First-principles data

| compound | symmetry | case | functional | remark | result |
|---|---|---|---|---|---|
| gas-phase ion-pair formation e⁻ + Si(NMe2) → Si⁺ + NMe2⁻ + e⁻ | - | - | B2GP-PLYP-D3(BJ)//ωB97X-D3(BJ) | not checked against measurements | thermodynamic energy threshold E$_{thr}$ at 0 K 11.47 eV |
| InGaZnO$_{4}$ (amorphous, low density, 4.75 g/cm³) | - | Zn atom (neighbours O at 1.94, 1.96 and 1.98 Å; H at 1.64 Å; nearest metal Zn at 2.85 Å; 1.64 Å from the defect) at interstitial H (charge -1; as H on metal; nearest metals Zn at 1.6 Å, In at 2.1 Å, Zn at 2.1 Å, Ga at 3.0 Å and In at 3.2 Å) | LAK on r2SCAN geometries | such values missed their lab check; a learned potential made the glass; usually not the lowest form at this charge | zinc-67 quadrupolar coupling C_Q 17.9 MHz; asymmetry parameter η of the electric field gradient tensor 0.82 |
| gaseous Bi(SiH3)2 | - | name: bis(silyl)bismuth | ωB97M-V//ωB97X-D3(BJ) | - | contribution of bismuth 6p atomic orbitals to the molecular orbital that loses an electron on vertical ionization 91 %; contribution of hydrogen 1s atomic orbitals to the molecular orbital that loses an electron on vertical ionization 7 %; RMS radius of the vertically ionized orbital 1.9 Å |
| α-cristobalite SiO2(101) with 2.4 OSiMe3 and 2.4 OH per nm² | - | surface Si atom (bonded to O and 2 C, and to O of the adsorbate; 1.4 Å below the adsorbate-free surface's top heavy atom) beside reacted acetic acid (turned into C3H7O2 (with CH3 from the slab, on Si)), coverage 0.61 per nm² | r2SCAN on r2SCAN+rVV10 geometries | one of several forms of this termination; other products may be lower | ground-state Bader charge of Si 3.01 e; Bader charge of Si with the core hole (hole charge included) 2.61 e |
| otherwise H-covered (0001) surface of 4H-SiC | - | reaction C2H2(g) → C2H2* (addition to dangling bonds; one C atom bonds to the bare site) at a bare Si atom, adjacent Si-H group, surface supercell of 0.98 nm² | rev-vdW-DF2//r2SCAN+rVV10 | not checked against measurements | energy of adsorption before reaction, with negative values for bound states -0.15 eV; reaction energy from separated reactants to product -1.13 eV |
| alpha-gallium mononitride | - | copper substituting for gallium, lowest-energy configuration for each charge state | DD-r2SCAN | not checked against measurements | P$_{min}$ (q = +1, E$_{F}$ at VBM), lowest principal value of the elastic dipole tensor P$_{ij}$ (P > 0 for expansion) -1.0 eV; middle of the three eigenvalues of the elastic dipole P, charge state q = +1, Fermi level pinned at the VBM, P > 0 for expansion 1.7 eV; largest eigenvalue of the defect force-dipole tensor at charge +1, with the Fermi level at the valence band edge (positive when the defect expands the lattice) 1.7 eV |
| HfO$_{2}$, tetragonal, S.G. P42/nmc, 50% of cation sites occupied by Zr | - | fully relaxed, single Hf$_{16}$Zr$_{16}$O$_{64}$ SQS | DFT-PBEsol | the same calculation in r2SCAN+rVV10 missed its lab check | energy relative to the polar orthorhombic Pca2_1 phase 50.4 meV per formula unit |
| bare NiAl(110) | - | I atom (in I3Ti; bonded to Ti, and to Ni of the surface) of reacted TiI4 (split into I3Ti (on Ni) and I (on Al and Ni)), coverage 1.08 per nm² | RPBE ΔSCF on r2SCAN+rVV10 geometries | not checked against measurements; other products may be lower | core-level I 3d5/2 binding-energy shift (relative to I bonded to Ti in gaseous titanium tetraiodide, after adding the adsorbate-free surface's work function) -1.65 eV |
| hexagonal La2O3 | P-3m1 | C on O's site, charge -1, spin 1/2, on the O site with 6 La at a mean 2.73 Å, about D3d symmetry, nucleus: C with 6 La at 2.73 to 2.74 Å, part of the defect and with the most spin | PBEsol on HSE06 geometries | - | isotropic HFCC for ¹³C 27.1 MHz; ¹³C anisotropic hyperfine parameter b (A∥ = a + 2b) 52.2 MHz; Voronoi spin population of the atom 0.762 electrons |
| SiH(NMe2)3 adsorbed on bare Ni(111) | - | coverage 1.20 per nm², reacted: split into SiC6H18N3 (on Ni) and H (on Ni), 1 Si-H bond opened | rev-vdW-DF2 | the same calculation in r2SCAN+rVV10 missed its lab check; other products may be lower | reactive adsorption energy from the gas (negative if exothermic) -2.40 eV |
| loss of one H atom from adsorbed SiH$_{2}$OCH(CH$_{3}$)$_{2}$ to the surface, forming SiHOCH(CH$_{3}$)$_{2}$* and H*, on Si-terminated TiSi$_{2}$ (C54) (111) | - | - | rev-vdW-DF2 | not checked against measurements | reaction energy for separately adsorbed reactants and products -0.06 eV |
| amorphous InGaZnO_x (In/Ga/Zn molar ratio 1/3/6) | - | O atom (bonded to 2 Ga and 2 Zn; 2.63 Å from the defect) at an O vacancy holding one H (charge +1; as H on metal; the missing O was bonded to 1 In, 1 Ga and 2 Zn; nearest metals Ga at 1.9 Å, Zn at 2.0 Å, Zn at 2.4 Å, In at 2.8 Å and Zn at 3.6 Å) | DFT-r2SCAN | not checked against measurements; a learned potential made the glass; without the cell's charged background, about 0.2 eV higher per unit of positive charge; with the core hole its sign may differ | initial-state chemical shift of the O 1s binding energy from its mean in the defect-free film 0.65 eV; O 1s binding energy shift without final-state effects, relative to the same atom in the absence of the defect 0.13 eV |
| aqueous cleavage of the Si-O bond of Si(OH)2-O in the ring Si(OH)2O(Si(OH)2O)3 (a cluster model of SiO2) by water | - | +3 explicit H2O, pure H2O, associative | LC-ωPBE-D3(BJ)/SMD//B3LYP-D4 | this method missed its lab check; the change with temperature is unreliable | log₁₀(k$_{TST}$/s⁻¹) per bond (pure H₂O, 80 °C) 0.7; log₁₀(k$_{TST}$/s⁻¹) per bond (pure H₂O, 160 °C) 1.1 |
| amorphous In2O3 | - | O atom (bonded to 4 In; 3.12 Å from the defect) at an O vacancy (charge +2; the missing O was bonded to 3 In; nearest metals In at 2.4 Å, In at 2.6 Å, In at 2.8 Å, In at 3.8 Å and In at 3.9 Å) | LAK on r2SCAN geometries | such values missed their lab check; a learned potential made the glass | NQCC C_Q for ¹⁷O -3.51 MHz |
| amorphous In-Ga-Zn oxide (In:Ga:Zn = 1:3:2) | - | In atom (bonded to 6 O; 3.90 Å from the defect) at an O vacancy holding one H (charge -1; as H on metal; the missing O was bonded to 1 In, 1 Ga and 2 Zn; nearest metals Ga at 1.5 Å, Zn at 1.9 Å, Zn at 2.6 Å, In at 2.7 Å and Ga at 3.6 Å) | DFT-r2SCAN | not checked against measurements; a learned potential made the glass; it may ionize in a larger cell; metals trap two of the electrons, and in HSE06 such forms are almost never as stable as charge +1; without the cell's charged background, about 0.2 eV higher per unit of positive charge; with the core hole its sign may differ | initial-state chemical shift of the In 1s binding energy from its mean in the defect-free film 0.41 eV; In 1s binding energy shift without final-state effects, relative to the same atom in the absence of the defect -0.23 eV |
| polar o-HfO$_{2}$ with 6.25% of the cations replaced by Bi and 1.56% of the O sites left vacant as compensation | - | unstressed, one Hf$_{30}$Bi$_{2}$O$_{63}$ SQS, uniform polarization inversion, polar → tetragonal → reversed polar | DFT-r2SCAN | the same calculation in r2SCAN+rVV10 missed its lab check; the tetragonal structure is distorted; real films switch at far lower fields | theoretical intrinsic coercivity from the steepest slope of the polarization-reversal path, forward 15.4 MV/cm; theoretical intrinsic coercivity from the steepest slope of the polarization-reversal path, backward 11.3 MV/cm |
| CH$_{3}$CCHC(ads) on Rh(111) | - | - | r2SCAN+rVV10//rev-vdW-DF2 | the same calculation in rev-vdW-DF2 missed its lab check; the slab's lower magnetic state isn't used | formation energy relative to CH$_{4}$(g) and H$_{2}$(g) 3.82 eV |
| AlMe2Cl on the clean (111) surface of silver | - | non-dissociative adsorption, θ = 0.87 nm⁻² | r2SCAN+rVV10 | - | minimum Al-Ag distance between adsorbate Al and surface Ag 2.86 Å; minimum Cl-Ag distance between adsorbate Cl and surface Ag 2.70 Å; largest change in d(Al–Cl) from the free to the adsorbed molecule 0.104 Å; largest change in d(Al–C) from the free to the adsorbed molecule 0.032 Å |
| the gas-phase addition MoOF4 + HCl → Mo(OH)ClF4 | - | - | r2SCAN-D4//ωB97X-D3(BJ) | not checked against measurements | 298 K reaction enthalpy 34.8 kJ/mol |
| gas-phase dissociative ionization e⁻ + iPrCpH → C8H11⁺ (SMILES C[C](C)C1=CC=CC1) + H + 2 e⁻ | - | parent molecule: 1-isopropylcyclopentadiene | ωB97M-V//ωB97X-D3(BJ) | - | thermodynamic energy threshold E$_{thr}$ at 0 K 9.55 eV |
| clean Sb-terminated Si(001)-(2×1) | - | reaction Ge (adatom) + Sb (top layer) → Ge (top layer) + Sb (adatom) (an adatom's exchange into the top layer), 2.36 nm² simulation cell | RPBE//r2SCAN+rVV10 | not checked against measurements | barrier height 0.74 eV; reverse barrier 0.54 eV |
| gaseous Te(NH2)(NEtMe) | - | name: amido(ethylmethylamido)tellurium | CCSD(T)//ωB97X-D3(BJ) | not checked against measurements; the ion is at best metastable | IE_ad 7.18 eV |
| *COH → *CO + *H on Mo$_{5}$Si$_{3}$(110) (Si-terminated) | - | - | rev-vdW-DF2 | this method missed its lab check | activation energy (E$_{a}$) relative to the adsorbed reactant state 1.04 eV |
| Al$_{6}$Re | Cmcm | - | RPBE | not checked against measurements | λ$_{e}$-ph 0.422; transport electron-phonon coupling constant λ$_{tr}$ along a 0.411; transport e-ph coupling strength in the b direction, λ$_{tr}$,b 0.430; λ$_{tr}$ along the c axis 0.475; logarithmically averaged phonon energy ħω_log 18.8 meV |
| Ga$_{2}$O$_{3}$ in the amorphous phase | - | Ga atom (bonded to 5 O; 3.37 Å from the defect) at an O vacancy holding one H (charge +1; as H on metal; the missing O was bonded to 3 Ga; nearest metals Ga at 1.7 Å, Ga at 2.5 Å, Ga at 2.6 Å, Ga at 3.6 Å and Ga at 3.6 Å) | DFT-r2SCAN | not checked against measurements; a learned potential made the glass; includes a lasting rearrangement of the glass; without the cell's charged background, about 0.2 eV higher per unit of positive charge; with the core hole its sign may differ | initial-state chemical shift of the Ga 1s binding energy from its mean in the defect-free film -0.34 eV; Ga 1s binding energy shift without final-state effects, relative to the same atom in the absence of the defect -0.06 eV |
| Si(100)-2×1 surface with one OH and one H per dimer and all OH groups aligned on one side of the row | - | reaction O-H* + InMe3 → O-InMe2* + CH4 (first ligand exchange), computational cell spanning 1.18 nm^2 | r2SCAN+rVV10 | - | zero-point vibrational energy (ZPVE) correction to the barrier from the adsorbed state -0.13 eV; ZPE(TS) − ZPE(separated reactants) -0.06 eV; vibrational zero-point contribution to the adsorption energy ΔE$_{ads}$ in the pre-reaction complex 0.07 eV; ΔE$_{ZPE}$ of reaction, separated products minus separated reactants 0.04 eV |
| bond scission of adsorbed CH$_{3}$NC(CH$_{3}$)NCH$_{2}$O that gives CH$_{3}$NC(CH$_{3}$)NCHO* and H* on copper (111) | - | - | r2SCAN+rVV10//rev-vdW-DF2 | the same calculation in rev-vdW-DF2 missed its lab check | activation energy (E$_{a}$) relative to the adsorbed reactant state 0.88 eV |
| Mo-site Ni in free-standing 2H-MoSe$_{2}$ single layer | - | - | DFT-HSE06 | - | lowest-energy charge state for a mid-gap Fermi level 0.00 e; most positive thermodynamically stable charge 1 e; q$_{min}$ (stable charge states) -1 e |
| aqueous [Cr(HO2)(H2O)5]²⁺ | - | octahedral, quartet, ligand bound by 1 O, protonated at O; ligand, in any protonation state: peroxide | ωB97M-V/SMD//B3LYP-D4 with no outer waters | - | HOMO eigenvalue -10.262 eV; E(LUMO) (may correspond to a diffuse state) 0.041 eV; continuum solvation free energy ΔG$_{solv}$ -997.6 kJ/mol; electric dipole moment with respect to the center of mass 12.33 D |
| wurtzite aluminium nitride | P6$_{3}$mc | arsenic substituting for nitrogen, charge +1, spin 1/2, about C3v symmetry, nucleus: N with 4 Al at 1.85 to 1.90 Å, 3.1 Å from the atom with the most spin, mean of 3 alike | r2SCAN on HSE06 geometries | in a test radical the isotropic part was over 25% off the all-electron value | isotropic ¹⁴N hfcc 9.98 MHz; ¹⁴N dipolar HFCC A$_{dip}$ (A∥ = A$_{iso}$ + 2A_dip) 3.86 MHz |
| diffusion of the interstitial N in bulk CsCl-type RuAl | - | - | DFT-r2SCAN | not checked against measurements | E$_{mig}$ 1.97 eV |
| polar o-Hf$_{0.5}$Zr$_{0.5}$O$_{2}$ with 18.8% of the cations replaced by Y and 4.69% of the O sites left vacant as compensation | - | fully relaxed, single Hf$_{13}$Zr$_{13}$Y$_{6}$O$_{61}$ SQS | HSE06 on r2SCAN+rVV10 geometries | not checked against measurements; the polar phase is strongly distorted; a more distorted form of the stress-free polar phase is lower | computed E$_{gap}$ (counting any defect levels) 5.35 eV |